Crystal; System; Method; Remark; Result
thermal ALD of Ni on Ni(111) with an Ni(iPr-dad)2 pulse, an O3 pulse and a final H2 pulse per cycle; doses: 10 Pa for 2 s then 100 Pa for 10 s then 100 Pa for 10 s, with 5 s purges, iPr-dad: 1,4-diisopropyl-1,4-diazabutadiene; a mean-field microkinetic model on r2SCAN+rVV10//rev-vdW-DF2 (worse than guessing on published processes); "this model missed its lab check; the model has no sink for the precursor's carbon, so any that stays limits growth; self-limited growth"; "net growth per cycle (GPC) of Ni at 300 °C 1.3 atoms/nm²; net growth per cycle (GPC) of Ni at 400 °C 1.2 atoms/nm²"
two-step thermal ALD of NiSi (Ni(TMEDA)Cl2 pulse, then SiH2I2 pulse) on Ni/Si-terminated NiSi(010) in the b < a < c axis setting; doses: 10 Pa for 2 s then 100 Pa for 10 s, with 5 s purges, tmeda: tetramethylethylenediamine; a mean-field microkinetic model on r2SCAN+rVV10//rev-vdW-DF2 (worse than guessing on published processes); "this model missed its lab check; growth from the precursor alone may be false; the model has no sink for the precursor's carbon, so any that stays limits growth; some by-products' volatility is assumed; the precursor may be bound too weakly, as this method favours another spin; saturation is unsure, as dense layers rebuild the surface; no growth of NiSi; that may be false, as this functional puts deposition too far uphill"; "net growth per cycle (GPC) of Ni at 100 °C 0.0060 atoms/nm²; net growth per cycle (GPC) of Si at 100 °C 0.00 atoms/nm²"